ωB97M-V/C-PCM//B3LYP-D4 gives the aqueous reaction H2O + SiH(OSiH3)3 → Si(OH)(OSiH3)3 + H2 (undissociated molecules at 1 mol/L in pure water, no explicit solvent) (remark: checked against only a few measurements) a Gibbs energy of reaction at 25 °C of -93.2 kJ/mol.
ωB97M-V/SMD//B3LYP-D4 gives the reaction between HF and Zn(OH)(OSn(OH)₃)(H₂O)₂ in water yielding Sn(OH)₄ and ZnF(OH)(H₂O)₂ (non-ionized species at 1 mol·L⁻¹ in pure water, solvent not modeled explicitly) (remark: checked against only a few measurements; the continuum hydrates HF too weakly) a Gibbs energy of reaction at 25 °C of -55.0 kJ/mol and an electronic energy of reaction of -18.6 kJ/mol.
LC-ωPBE-D3(BJ)/SMD//B3LYP-D4 predicts that the formation of SiH₃(OH) and Si(OH)₃(CH₂SiH₃) from H₂O and Si(OH)₂(OSiH₃)(CH₂SiH₃) in aqueous solution (non-ionized species at 1 mol·L⁻¹ in pure water, solvent not modeled explicitly) (remark: checked against only a few measurements) has a Gibbs energy of reaction at 25 °C of 9.8 kJ/mol.
ωB97M-V/C-PCM//B3LYP-D4 gives the aqueous-phase reaction between HCl and Ti(OH)₃(OTiF(OH)₂) producing TiFCl(OH)₂ and Ti(OH)₄ (non-ionized species at 1 mol·L⁻¹ in pure water, solvent not modeled explicitly) (remark: checked against only a few measurements) a Gibbs energy of reaction at 25 °C of -13.6 kJ/mol.
ωB97M-V/C-PCM//B3LYP-D4 predicts that the reaction between H₂O and Sc(OH)₂(OScF₂(H₂O))(H₂O) in water yielding ScF₂(OH)(H₂O) and Sc(OH)₃(H₂O) (non-ionized species at 1 mol·L⁻¹ in pure water, solvent not modeled explicitly) (remark: checked against only a few measurements) has a Gibbs energy of reaction at 25 °C of 37.4 kJ/mol.
DLPNO-CCSD(T)/CBS//B3LYP-D4 plus ωB97M-V/SMD solvation gives the formation of CH₃COOH and SiF(OH)₃ from CH₃C(O)OOH and SiHF(OH)₂ in aqueous solution (non-ionized species at 1 mol·L⁻¹ in pure water, solvent not modeled explicitly) (remark: checked against only a few measurements) a Gibbs energy of reaction at 25 °C of -457.4 kJ/mol.
r²SCAN-D4/SMD//B3LYP-D4 gives the formation of PH₃ and InCl₂(OH)(H₂O) from H₂O and InCl₂(PH₂)(H₂O) in aqueous solution (non-ionized species at 1 mol·L⁻¹ in pure water, solvent not modeled explicitly) (remark: checked against only a few measurements) a Gibbs energy of reaction at 25 °C of 32.6 kJ/mol.
ωB97M-V/SMD//B3LYP-D4 predicts that the aqueous reaction H2O + SiHBr(SiH3)2 → HBr + SiH(OH)(SiH3)2 (undissociated molecules at 1 mol/L in pure water, no explicit solvent) (remark: checked against only a few measurements) has a Gibbs energy of reaction at 25 °C of 19.3 kJ/mol and an electronic energy of reaction of 35.5 kJ/mol.